Computed values

formula & symmetry & system & functional & remark & harmonic wavenumber [cm-1] \\
\hline
quartz (silicon(IV) oxide) & P3221, #154 & S–O complex (S_O–O_i), charge 0, C1 symmetry, local vibrational mode: the only one, mainly a stretch of Si-O, in a phonon gap & HSE06 at r2SCAN's lattice & its lab check passed, but had no case like this & 978 \\
otherwise H-terminated Si(001)-2×1 & - & band of the antisymmetric stretch of H bonded to B and Si (mixed with the symmetric stretch of H bonded to B and Si; one mode per cell) at the reacting site after the step B2H6(g) → BH3* + BH3(g) (at the two atoms of one dimer (bare Si and bare Si)), supercell cross-section 2.4 nm² & rev-vdW-DF2 & the product may have lower forms & 1231 \\